DFT results

With r2SCAN, we obtain for HgBe3S2Se2 in Pmm2 (+2% biaxial strain in the (010) plane) a V/N of 18.9 Å³/atom.
Calculations on rhombohedral MgZn₂O₃ in R3 (at 5 GPa) with rigid-ion Morse (force field) yield a V/N of 11.4 Å³/atom.
Calculations on tetragonal CuMnSb in I4̄m2 with PBE yield a V/N of 18.8 Å³/atom.
Calculations on rhombohedral InCr₃O₆ in R3 with PBE+U yield a V/N of 11.0 Å³/atom.
With PBE, we obtain for Cs6PAs in P-6m2 a V/N of 49.7 Å³/atom.
With SevenNet-0 (machine-learned potential), we obtain for Pb2CdF6 in I4/mmm a V/N of 16.1 Å³/atom.
Calculations on monoclinic Sc₃Ga₂Al₃N₈ in Pm with SCAN yield a V/N of 12.0 Å³/atom.
With PBEsol, we obtain for orthorhombic Mn₃Fe₅ in Cmm2 (at 3 GPa) a V/N of 10.6 Å³/atom.